Within PBE, orthorhombic NdNiO$_3$ (remark: 4f moments left out) is found to have a maximum local moment m$_{max}$ of 0.64 Bohr magnetons, a magnetization of 0.17 T, a modulus of the electron spin polarization P(E$_F$) of 27 % and an energy advantage of parallel spin alignment over the best alternative arrangement of 4 meV per magnetic atom. Measurements on NdNiO3 (Pnma) find an ordered moment of 2 μB (perovskite, for Nd, 0.2 K, large-moment Nd site).
Ba$_2$Cu$_3$O$_5$ (barium copper oxide) (P$\bar{6}$2m, No. 189) was studied in the learned potential PET-MAD, at its own relaxed structure and not DFT's, where its V (MLIP-relaxed) equals 16.15 Å^3/atom, its ΔE$_f$ (MLIP-only relaxation) equals -1.505 eV atom⁻¹ and its energy above the hull after geometry optimization with a machine-learning force field alone equals 141 meV atom⁻¹.
Within PBE, Cu2SeS4 (C2) is found to have a mass density of 2.55 g/cc, a signed distance to the hull of all other phases (positive above) of 156 meV atom⁻¹ and an E$_{coh}$ of 3.09 eV atom⁻¹.
Na2ZrS3 (C2/m) was studied in rev-vdW-DF2, where its mass density equals 3.08 g/cc.
P$_3$O$_2$Cl$_2$F$_9$ (P1, No. 1) was studied in r2SCAN+D4, where its mass density equals 2.30 g/cc and its signed distance to the hull of all other phases (positive above) equals 11 meV atom⁻¹.
Within r2SCAN+U, LiMn$_3$O$_6$ (lithium manganese oxide) (P2/m, No. 10) is found to have a magnetic moment per atom of 1.00 μ_B/atom.
K$_2$Be$_5$H$_{12}$ (potassium beryllium hydride) (C2, No. 5) was studied in r²SCAN, where its formation energy equals -0.18 eV atom⁻¹.
BaTh2Se5 (Pmc21) was studied in r2SCAN+rVV10, where its calculated direct band gap equals 1.83 eV.